[PBEsol] CsSrH2F (space group P4/mmm): C33 = 96.69 GPa, C44 = 14.31 GPa, Hill-averaged Poisson ratio = 0.230, longitudinal wave velocity of the polycrystalline aggregate = 3.687 km s⁻¹, polycrystalline transverse sound velocity = 2.183 km s⁻¹, Debye temperature (elastic) = 257.9 K
[rVV10] NbWS3Se (space group P3m1): C33 = 59.22 GPa, C44 = 9.43 GPa, Hill-averaged Poisson ratio = 0.276